DFT results

Crystal  Case  Functional  Largest harmonic vibrational wave number ν̃ [cm⁻¹]
[Ca(C10H12N2O8)(H2O)2]²⁻ anion in water  dodecahedral, singlet, ligand bound by 2 amine N and 4 carboxyl O; ligand, in any protonation state: ethylenediaminetetraacetate  B3LYP-D4/C-PCM with no outer waters  3846
[CrBr(H2O)5]2+ in water  octahedral, quartet  B3LYP-D4/C-PCM with no outer waters  3790
aqueous species RhCl4(H2O)2⁻  octahedral, singlet  B3LYP-D4/C-PCM with no outer waters  3783
[Ti(C10H14N2O8)(H2O)2]2+ in water  dodecahedral, singlet, ligand bound by 2 amine N and 4 carboxyl O, protonated at carboxyl O ×2; ligand, in any protonation state: ethylenediaminetetraacetate  B3LYP-D4/C-PCM with no outer waters  3813